compound	symmetry	case	theory	remark	result
amorphous Ga-Zn oxide (Ga:Zn = 1:2)	-	Zn atom (bonded to 4 O; 3.40 Å from the defect) at interstitial H (charge -1; as H on metal; nearest metals Zn at 1.7 Å, Ga at 1.7 Å, Ga at 2.7 Å, Zn at 2.8 Å and Zn at 3.1 Å)	LAK on r2SCAN geometries	such values missed their lab check; a learned potential made the glass; usually not the lowest form at this charge	C_Q(⁶⁷Zn) 22.0 MHz
monoclinic hafnia	P2_1/c	Lu–Sn complex (Lu_{Hf}–Sn_{Hf}), most stable geometry for each charge state	HSE06	the supercell may bias an open shell's anisotropy; not checked against measurements	change in charged-state formation energy at E_F = VBM, q = +1, hydrostatic ΔV/V = -1.5% 154 meV; change in charged-state formation energy at E_F = VBM, q = +1, hydrostatic ΔV/V = +1.5% -175 meV; E_form(ε_biax = -2%) − E_form(ε_biax = 0), (001) plane, q = +1, E_F = E_V 47 meV; E_form(ε_biax = +2%) − E_form(ε_biax = 0), (001) plane, q = +1, E_F = E_V -197 meV; ΔE_f (q = +1, E_F = E_VBM) at -1% strain under uniaxial stress along [100] 10 meV; ΔE_f (q = +1, E_F = E_VBM) at +1% strain under uniaxial stress along [100] -27 meV